First-principles data

hydroxylated h-La2O3(0001) (rearranged, surface OH) after OH → Cl substitution at 2.5 nm⁻², surface area of 1.20 nm² per cell by rev-vdW-DF2//r2SCAN+rVV10 (remark: a rebuilt layer, which a real surface needn't reach) → vacuum potential energy step change from the unmodified surface, relative to the deep-slab potential 0.96 eV
initially bare In0.5Ga0.5As(110), after adsorbing 11.0 Cl per nm², 1.46 nm² cell by r2SCAN+rVV10 (remark: a rebuilt layer, which a real surface needn't reach; the alloy is an ordered stand-in; this method missed its lab check on level shifts) → vacuum potential energy step change from the unmodified surface, relative to the deep-slab potential 1.84 eV